At the r²SCAN level, C on O's site next to La on Zr's site in monoclinic ZrO2 (space group P21/c) (charge 0, at a 4-fold site of O, C1 symmetry) shows a bond length r(C–O) in the defect centre of 1.395 Å and a total spin magnetic moment of 1 μ_B.